Relaxed structures from a DFT study of Ge on Al's site at the Al core of the 90° Shockley partial in AlSb (F-43m)

They can include metastable forms and reference structures, such as a clean host or a free molecule. Learned potentials proposed many of the starting structures, and made any amorphous part.

The defect in the dipole's cell (Al287GeSb288, charge +1), relaxed in r2SCAN:
576
Lattice="21.3824 -21.4636 0.0156 23.9224 21.4636 -0.0279 0 0 17.4789" pbc="T T T"
Sb 22.241 -18.337 0.014
Al 24.733 -17.425 0.027
Sb 24.631 -14.752 0.012
Sb 17.068 -14.742 0.013
Al 19.597 -13.847 0.016
Al 27.121 -13.822 0.005
Sb 11.958 -11.172 0.026
Sb 19.562 -11.167 0.011
Al 22.089 -10.276 0.01
Sb 22.127 -7.598 0.009
Sb 29.622 -7.618 0
Al 32.134 -6.756 0.022
Al 9.369 -6.669 0.019
Al 17.097 -6.691 0.001
Al 24.652 -6.702 0.005
Sb 32.194 -4.079 0.022
Sb 9.274 -3.984 0.022
Sb 24.783 -4.022 0.004
Al 4.174 -3.121 0.02
Al 19.796 -3.126 0
Al 27.309 -3.115 -0.005
Sb 20.164 -0.464 -0.005
Al 1.241 0.457 0.019
Sb 8.302 3.132 0.005
Sb 23.028 3.125 -0.002
Sb 38.585 3.09 0.015
Sb 15.634 3.257 -0.009
Al 25.565 4.039 -0.002
Al 41.108 4.043 -0.007
Al 18.128 4.081 0
Sb 18.202 6.735 0.007
Sb 25.688 6.714 0.001
Sb 33.326 6.654 0.037
Al 20.704 7.615 0
Al 28.224 7.602 0.008
Al 35.87 7.581 0.005
Sb 13.215 10.252 -0.015
Sb 20.727 10.282 0.006
Sb 28.266 10.284 0.003
Al 15.72 11.118 0.029
Al 23.231 11.187 -0.003
Al 30.798 11.176 0.017
Sb 23.19 13.863 -0.006
Sb 30.771 13.864 0.001
Al 18.184 14.67 -0.008
Al 25.7 14.761 -0.008
Sb 25.583 17.438 -0.019
Al 20.546 18.313 -0.017
Sb 3.806 -0.45 0.083
Al 8.653 0.455 0.073
Al 33.302 3.949 0.091
Sb 15.693 13.777 0.075
Al 34.715 -3.281 0.216
Al 15.102 0.667 0.309
Sb 35.247 -0.669 0.738
Al 12.735 0.669 1.381
Sb 37.893 -0.666 1.934
Sb 13.322 -3.888 2.015
Al 13.261 -6.595 2.115
Sb 31.342 -0.502 2.13
Al 26.472 0.466 2.107
Sb 11.942 3.17 2.055
Al 14.388 4.153 2.148
Al 9.474 7.636 2.123
Sb 18.485 -18.321 2.195
Al 20.997 -17.417 2.201
Sb 20.871 -14.745 2.196
Sb 28.365 -14.721 2.175
Al 15.753 -13.885 2.199
Al 23.383 -13.851 2.196
Sb 15.749 -11.182 2.191
Sb 23.344 -11.177 2.19
Sb 30.829 -11.178 2.167
Al 33.349 -10.361 2.183
Al 18.291 -10.277 2.198
Al 25.853 -10.279 2.19
Al 10.693 -10.229 2.213
Sb 33.338 -7.714 2.188
Sb 18.333 -7.588 2.202
Sb 25.883 -7.607 2.187
Sb 10.707 -7.513 2.201
Al 20.877 -6.701 2.195
Al 28.394 -6.723 2.182
Sb 5.491 -3.997 2.211
Sb 21.012 -4.021 2.2
Sb 28.493 -4.046 2.18
Al 38.26 -3.309 2.191
Al 31.004 -3.178 2.202
Al 15.972 -3.066 2.157
Al 23.557 -3.114 2.185
Sb 23.911 -0.447 2.166
Al 19.045 0.446 2.215
Al 42.799 0.478 2.151
Sb 4.599 3.118 2.187
Sb 19.296 3.119 2.186
Sb 26.837 3.13 2.171
Al 37.181 3.898 2.197
Al 21.807 4.028 2.187
Al 29.415 4.001 2.181
Al 7.054 4.085 2.161
Sb 37.132 6.618 2.182
Sb 21.927 6.702 2.186
Sb 29.505 6.69 2.185
Sb 14.454 6.792 2.185
Al 16.967 7.608 2.193
Al 24.44 7.614 2.186
Al 32.06 7.566 2.231
Sb 16.976 10.262 2.209
Sb 24.483 10.293 2.185
Sb 32.091 10.275 2.202
Al 19.472 11.159 2.191
Al 27.003 11.193 2.187
Sb 19.431 13.827 2.191
Sb 26.978 13.875 2.181
Al 21.922 14.741 2.18
Al 29.502 14.783 2.189
Sb 21.802 17.415 2.168
Al 24.29 18.33 2.166
Sb 23.942 21.003 2.168
Al 35.832 -6.862 2.301
Al 8.015 -3.047 2.25
Sb 16.549 -0.447 2.25
Al 5.101 0.465 2.257
Sb 34.534 3.038 2.326
Sb 35.795 -4.21 2.429
Sb 7.699 -0.372 2.415
Al 33.789 0.457 2.661
Sb 12.766 -0.404 3.915
Al 38.907 0.458 4.236
Sb 14.506 -7.515 4.338
Al 12.162 -3 4.26
Sb 27.589 -0.455 4.332
Sb 41.497 -0.459 4.276
Al 30.094 0.462 4.258
Sb 15.555 3.112 4.309
Al 41.104 4.032 4.345
Al 10.736 4.121 4.265
Sb 10.723 6.775 4.292
Al 20.549 18.335 4.347
Sb 22.251 -18.333 4.385
Al 24.748 -17.427 4.389
Sb 17.067 -14.753 4.377
Sb 24.628 -14.759 4.38
Al 19.597 -13.857 4.379
Al 27.126 -13.862 4.376
Sb 11.958 -11.18 4.39
Sb 19.566 -11.178 4.376
Sb 27.077 -11.198 4.373
Al 22.092 -10.285 4.375
Al 29.581 -10.326 4.357
Al 14.486 -10.227 4.365
Sb 29.575 -7.673 4.366
Sb 22.131 -7.608 4.373
Al 32.095 -6.895 4.373
Al 17.071 -6.656 4.383
Al 24.652 -6.707 4.371
Al 9.45 -6.543 4.393
Sb 32.09 -4.26 4.363
Sb 39.486 -4.103 4.405
Sb 17.169 -3.968 4.391
Sb 24.779 -4.031 4.366
Sb 9.481 -3.808 4.398
Al 4.144 -3.133 4.385
Al 19.761 -3.105 4.38
Al 27.299 -3.128 4.362
Sb 3.781 -0.461 4.381
Al 15.268 0.428 4.402
Al 1.254 0.465 4.358
Al 22.711 0.456 4.388
Sb 23.043 3.124 4.367
Sb 30.664 3.095 4.393
Sb 38.562 3.116 4.362
Sb 8.242 3.253 4.364
Al 18.058 4.009 4.363
Al 25.58 4.035 4.359
Sb 33.321 6.643 4.444
Sb 18.171 6.682 4.375
Sb 25.704 6.717 4.365
Al 13.218 7.644 4.365
Al 20.677 7.583 4.369
Al 28.239 7.615 4.366
Al 35.87 7.569 4.375
Sb 13.21 10.29 4.373
Sb 20.713 10.254 4.37
Sb 28.291 10.307 4.366
Al 15.73 11.107 4.402
Al 23.216 11.17 4.37
Al 30.827 11.223 4.377
Sb 15.714 13.756 4.446
Sb 23.178 13.846 4.365
Sb 30.838 13.931 4.366
Al 18.187 14.691 4.386
Al 25.685 14.747 4.363
Sb 25.562 17.422 4.353
Sb 20.152 -0.445 4.451
Al 33.288 3.936 4.511
Al 34.51 -3.306 4.606
Al 8.82 0.665 4.71
Sb 34.007 -0.684 5.144
Al 11.187 0.657 5.768
Sb 31.349 -0.672 6.311
Sb 11.917 3.167 6.427
Sb 30.832 -11.181 6.54
Sb 15.769 -11.148 6.545
Al 13.258 -6.597 6.544
Sb 21.024 -4.027 6.55
Sb 13.315 -3.888 6.532
Al 30.956 -3.304 6.537
Sb 37.9 -0.511 6.471
Al 26.454 0.482 6.54
Al 42.778 0.464 6.468
Al 14.411 4.041 6.506
Al 21.796 4.014 6.547
Sb 14.44 6.707 6.53
Al 9.483 7.626 6.491
Al 24.438 7.6 6.549
Sb 26.968 13.856 6.545
Al 21.923 14.746 6.548
Al 29.49 14.757 6.544
Sb 21.805 17.425 6.535
Al 24.296 18.339 6.537
Sb 23.96 21.016 6.515
Sb 18.46 -18.332 6.561
Al 20.979 -17.43 6.567
Sb 20.86 -14.755 6.568
Sb 28.365 -14.717 6.575
Al 23.375 -13.863 6.566
Al 15.796 -13.837 6.561
Sb 23.332 -11.189 6.564
Al 18.308 -10.267 6.558
Al 25.844 -10.298 6.559
Al 33.342 -10.33 6.573
Al 10.694 -10.234 6.575
Sb 33.334 -7.68 6.584
Sb 18.349 -7.587 6.551
Sb 25.863 -7.628 6.56
Sb 10.707 -7.519 6.573
Al 35.84 -6.851 6.639
Al 28.375 -6.762 6.554
Al 20.889 -6.701 6.556
Sb 28.443 -4.097 6.555
Sb 5.467 -4.03 6.559
Al 38.221 -3.193 6.566
Al 7.979 -3.067 6.565
Al 23.568 -3.119 6.553
Al 15.928 -3.036 6.598
Sb 23.931 -0.455 6.564
Al 4.893 0.456 6.609
Al 18.831 0.453 6.617
Sb 4.599 3.129 6.561
Sb 19.272 3.109 6.552
Sb 26.818 3.144 6.554
Al 29.379 4.033 6.553
Al 37.277 4.02 6.582
Al 7.065 4.09 6.569
Sb 21.921 6.693 6.553
Sb 29.492 6.715 6.56
Sb 37.191 6.705 6.557
Al 16.946 7.579 6.56
Al 32.042 7.598 6.599
Sb 16.968 10.24 6.584
Sb 24.479 10.279 6.552
Sb 32.084 10.296 6.57
Al 19.47 11.134 6.556
Al 27 11.176 6.551
Sb 19.442 13.8 6.555
Sb 35.807 -4.199 6.718
Sb 7.378 -0.446 6.686
Sb 34.739 3.088 6.701
Sb 16.218 -0.365 6.76
Al 35.471 0.502 7.023
Sb 11.164 -0.436 8.28
Al 11.803 -3.035 8.622
Al 39.149 0.448 8.604
Al 30.356 0.457 8.614
Al 10.758 4.116 8.618
Al 24.735 -17.427 8.749
Sb 19.562 -11.166 8.749
Sb 27.094 -11.166 8.747
Al 14.497 -10.26 8.736
Al 22.089 -10.276 8.747
Al 29.603 -10.286 8.725
Sb 14.54 -7.566 8.706
Sb 22.126 -7.598 8.747
Sb 29.622 -7.619 8.74
Al 17.096 -6.69 8.74
Al 24.651 -6.702 8.744
Sb 39.476 -4.131 8.724
Sb 17.228 -4.014 8.731
Sb 24.782 -4.022 8.742
Al 19.794 -3.125 8.739
Al 27.309 -3.115 8.735
Sb 20.157 -0.463 8.739
Sb 27.763 -0.454 8.661
Sb 41.653 -0.469 8.685
Al 22.687 0.46 8.724
Sb 8.317 3.127 8.718
Sb 23.027 3.125 8.738
Sb 30.696 3.115 8.711
Sb 15.641 3.264 8.726
Al 25.564 4.039 8.738
Al 41.107 4.043 8.731
Al 18.134 4.083 8.74
Sb 18.205 6.737 8.746
Sb 25.688 6.714 8.741
Sb 10.718 6.764 8.672
Al 13.226 7.606 8.712
Al 20.707 7.616 8.74
Al 28.224 7.602 8.748
Al 35.87 7.581 8.743
Sb 13.216 10.254 8.724
Sb 20.729 10.283 8.746
Sb 28.266 10.284 8.743
Al 23.232 11.188 8.737
Sb 23.19 13.864 8.734
Sb 30.772 13.865 8.739
Al 18.185 14.671 8.731
Al 25.7 14.762 8.731
Sb 25.585 17.439 8.723
Al 20.546 18.314 8.722
Sb 22.241 -18.337 8.755
Sb 24.633 -14.754 8.752
Sb 17.068 -14.742 8.751
Al 19.596 -13.846 8.753
Al 27.126 -13.832 8.752
Sb 11.958 -11.172 8.763
Al 32.134 -6.757 8.762
Al 9.371 -6.667 8.762
Sb 32.194 -4.08 8.762
Sb 9.281 -3.982 8.765
Al 4.177 -3.119 8.755
Sb 3.793 -0.45 8.843
Al 1.232 0.457 8.772
Al 8.698 0.453 8.81
Sb 38.584 3.09 8.754
Al 33.302 3.949 8.83
Sb 33.326 6.654 8.776
Al 15.721 11.12 8.767
Al 30.798 11.178 8.757
Sb 15.693 13.778 8.814
Al 34.714 -3.281 8.955
Al 15.112 0.675 9.048
Sb 35.247 -0.67 9.476
Al 12.742 0.675 10.11
Sb 37.892 -0.666 10.673
Sb 13.329 -3.895 10.754
Al 26.471 0.466 10.846
Sb 11.95 3.176 10.778
Sb 18.482 -18.319 10.934
Al 20.994 -17.414 10.938
Sb 20.868 -14.743 10.934
Sb 28.373 -14.749 10.925
Al 15.753 -13.885 10.937
Al 23.379 -13.848 10.93
Sb 15.749 -11.182 10.929
Sb 23.342 -11.176 10.928
Sb 30.827 -11.181 10.906
Al 33.348 -10.363 10.921
Al 18.29 -10.277 10.936
Al 25.853 -10.279 10.93
Sb 33.337 -7.716 10.928
Sb 18.333 -7.589 10.94
Sb 25.882 -7.607 10.927
Sb 10.711 -7.519 10.94
Al 20.877 -6.701 10.934
Al 28.394 -6.723 10.921
Al 13.265 -6.601 10.858
Sb 21.013 -4.021 10.938
Sb 28.494 -4.046 10.919
Al 38.258 -3.309 10.931
Al 31.004 -3.179 10.941
Al 15.976 -3.072 10.898
Al 23.557 -3.113 10.924
Sb 31.343 -0.503 10.869
Sb 23.91 -0.446 10.905
Al 42.786 0.478 10.892
Sb 4.591 3.128 10.926
Sb 19.296 3.117 10.928
Sb 26.836 3.13 10.911
Al 37.18 3.898 10.936
Al 7.06 4.048 10.871
Al 21.807 4.027 10.928
Al 29.415 4.001 10.921
Al 14.395 4.158 10.88
Sb 37.132 6.617 10.92
Sb 21.928 6.702 10.926
Sb 29.505 6.69 10.925
Sb 14.454 6.796 10.921
Al 9.475 7.633 10.853
Al 16.969 7.609 10.931
Al 24.441 7.616 10.926
Sb 16.976 10.263 10.948
Sb 24.485 10.295 10.925
Sb 32.091 10.274 10.941
Al 19.473 11.159 10.931
Al 27.007 11.197 10.926
Sb 19.431 13.827 10.931
Sb 26.984 13.882 10.92
Al 21.922 14.74 10.92
Al 29.51 14.791 10.926
Sb 21.8 17.414 10.908
Al 24.287 18.329 10.905
Sb 23.924 21.001 10.91
Al 10.695 -10.234 10.952
Al 35.831 -6.863 11.041
Sb 5.501 -3.981 10.951
Al 8.04 -3.058 11.007
Sb 16.538 -0.45 10.999
Al 19.037 0.445 10.962
Al 5.079 0.483 11.016
Al 32.06 7.565 10.971
Sb 34.534 3.038 11.065
Sb 35.794 -4.211 11.168
Sb 7.712 -0.357 11.179
Al 33.79 0.457 11.399
Sb 12.741 -0.412 12.643
Al 12.172 -3.017 13
Sb 41.488 -0.461 13.017
Al 30.095 0.462 12.997
Al 38.901 0.457 12.976
Sb 15.551 3.113 13.045
Al 10.76 4.128 12.979
Sb 10.715 6.778 13.03
Sb 22.247 -18.329 13.123
Al 24.739 -17.413 13.125
Sb 17.065 -14.753 13.116
Sb 24.622 -14.749 13.118
Al 19.595 -13.856 13.118
Al 27.124 -13.866 13.111
Sb 11.96 -11.184 13.13
Sb 19.565 -11.177 13.115
Sb 27.078 -11.201 13.11
Al 22.09 -10.285 13.114
Al 29.58 -10.327 13.096
Al 14.488 -10.231 13.105
Sb 29.574 -7.674 13.106
Sb 22.131 -7.608 13.111
Sb 14.509 -7.52 13.079
Al 32.095 -6.896 13.113
Al 17.075 -6.66 13.124
Al 24.651 -6.705 13.109
Al 9.454 -6.562 13.133
Sb 32.09 -4.26 13.103
Sb 39.483 -4.105 13.145
Sb 17.174 -3.972 13.132
Sb 24.778 -4.029 13.104
Sb 9.498 -3.825 13.142
Al 4.143 -3.134 13.124
Al 19.765 -3.107 13.12
Al 27.299 -3.128 13.101
Sb 3.759 -0.465 13.118
Sb 27.59 -0.455 13.07
Al 15.255 0.433 13.15
Al 1.234 0.468 13.095
Al 22.712 0.457 13.128
Sb 23.044 3.124 13.108
Sb 30.664 3.095 13.132
Sb 38.56 3.116 13.102
Sb 8.257 3.252 13.122
Al 18.059 4.008 13.104
Al 25.581 4.035 13.099
Al 41.102 4.033 13.084
Sb 18.169 6.681 13.115
Sb 25.704 6.717 13.104
Al 13.217 7.638 13.103
Al 20.677 7.582 13.109
Al 28.24 7.616 13.106
Al 35.871 7.566 13.114
Sb 13.206 10.285 13.113
Sb 20.713 10.254 13.11
Sb 28.291 10.308 13.106
Al 15.727 11.104 13.141
Al 23.216 11.17 13.11
Al 30.827 11.222 13.116
Sb 23.178 13.846 13.105
Sb 30.838 13.931 13.105
Al 18.184 14.688 13.125
Al 25.686 14.747 13.102
Sb 25.561 17.422 13.092
Al 20.545 18.334 13.086
Sb 20.154 -0.447 13.192
Sb 33.322 6.642 13.183
Sb 15.711 13.753 13.186
Al 34.51 -3.307 13.346
Al 33.289 3.935 13.25
Ge 8.876 0.673 13.439
Sb 34.007 -0.684 13.884
Al 11.255 0.659 14.536
Sb 31.35 -0.672 15.05
Sb 37.899 -0.512 15.213
Al 42.771 0.463 15.207
Sb 11.891 3.183 15.167
Al 14.413 4.029 15.246
Al 9.482 7.625 15.237
Sb 18.458 -18.332 15.3
Al 20.977 -17.428 15.308
Sb 20.857 -14.753 15.307
Sb 28.366 -14.723 15.307
Al 23.371 -13.86 15.308
Al 15.796 -13.838 15.302
Sb 15.77 -11.15 15.286
Sb 23.331 -11.187 15.303
Sb 30.831 -11.182 15.28
Al 18.309 -10.268 15.298
Al 25.841 -10.294 15.293
Al 33.341 -10.332 15.313
Al 10.696 -10.24 15.315
Sb 33.333 -7.682 15.323
Sb 18.35 -7.588 15.292
Sb 25.862 -7.625 15.297
Sb 10.71 -7.526 15.315
Al 28.375 -6.761 15.293
Al 20.891 -6.703 15.296
Al 13.261 -6.603 15.284
Sb 28.443 -4.097 15.294
Sb 5.473 -4.017 15.299
Sb 21.027 -4.028 15.29
Sb 13.32 -3.892 15.274
Al 30.956 -3.304 15.276
Al 38.22 -3.194 15.306
Al 7.994 -3.071 15.288
Al 23.569 -3.119 15.292
Al 15.935 -3.038 15.338
Sb 23.935 -0.455 15.302
Al 4.876 0.481 15.319
Al 26.457 0.482 15.279
Sb 4.584 3.146 15.298
Sb 19.271 3.109 15.293
Sb 26.819 3.144 15.293
Al 21.796 4.014 15.287
Al 29.38 4.033 15.292
Al 37.276 4.02 15.322
Al 7.054 4.082 15.341
Sb 14.431 6.697 15.271
Sb 21.921 6.693 15.292
Sb 29.492 6.715 15.299
Sb 37.191 6.705 15.298
Al 16.94 7.572 15.3
Al 24.439 7.602 15.289
Al 32.042 7.596 15.338
Sb 16.963 10.235 15.323
Sb 24.481 10.282 15.291
Sb 32.085 10.295 15.309
Al 19.467 11.13 15.296
Al 27.003 11.18 15.291
Sb 19.439 13.796 15.294
Sb 26.972 13.862 15.284
Al 21.921 14.744 15.287
Al 29.496 14.763 15.286
Sb 21.803 17.423 15.274
Al 24.293 18.338 15.276
Sb 23.951 21.015 15.253
Al 35.839 -6.852 15.379
Sb 7.386 -0.418 15.367
Al 18.832 0.452 15.357
Sb 34.739 3.088 15.441
Sb 35.806 -4.2 15.458
Sb 16.216 -0.366 15.499
Al 35.47 0.501 15.764
Sb 11.125 -0.439 17.02
Al 39.15 0.448 17.345
Sb 14.541 -7.567 17.448
Al 11.797 -3.046 17.355
Sb 27.764 -0.454 17.4
Sb 41.654 -0.469 17.428
Al 30.356 0.457 17.353
Al 10.744 4.115 17.384
Sb 10.715 6.763 17.417
Sb 27.092 -11.159 17.479
Al 14.498 -10.261 17.476
Al 29.603 -10.285 17.466
Sb 39.476 -4.132 17.463
Sb 17.229 -4.014 17.474
Al 22.692 0.459 17.461
Sb 30.697 3.115 17.45
Al 13.224 7.602 17.456
